Calculated properties

## one Au atom on free-standing pristine graphene, at 6% biaxial tension, at the transition state for passing through
r²SCAN+rVV10 results
remark: the spin state depends on the k-mesh
Hirshfeld moment of Au: 0.00 μB
net spin moment: 0 μB

## elementary step cyclo[CH(SiI)CHCHCHCH]* ⟶ cyclo[CH(Si)CHCHCHCH]* + I* on the Si-terminated (111) facet of TiSi2 in the C54 structure
harmonic transition-state theory on rev-vdW-DF2 results
remark: this method missed its lab check on barriers; no saddle, as the path falls straight to the products
log10 of the forward rate constant in s⁻¹ (200 °C): 8.6
log10 of the forward rate constant in s⁻¹ (300 °C): 8.9
log10 of the forward rate constant in s⁻¹ (400 °C): 9.1
log10 of the backward rate constant in s⁻¹ (300 °C, per site at unit coverages): 8.8